At the HSE06 hybrid DFT level, Rb₂Pt₃Se₄ (Fmmm) (remark: doubtful: it includes the strain energy of another functional's geometry) shows a formation energy per atom of -0.9 eV/atom.
At the PET-OMat-S (machine-learned potential) level, Mg3La3AuIn2 (P-62m) shows a Hill shear modulus of 20.38 GPa, a VRH-averaged elastic modulus E of 53.59 GPa, a second-order elastic constant C11 of 66.37 GPa, a second-order elastic constant C12 of 32.28 GPa, a second-order elastic constant C13 of 42.43 GPa and a second-order elastic constant C33 of 69.03 GPa.
At the rev-vdW-DF2 level, CaRhSi (P4/nmm) shows a density of states N(E) averaged over approximately EF ± 0.2 eV of 0.457 states/eV per atom.
According to rMS-RPBEl, Hg substituting for Al (4-fold site) in Ba5Al5Sn (P-6m2) (1 in 20) (remark: doubtful: it includes the strain energy of another functional's geometry) has an energy of substitution of -0.3 eV.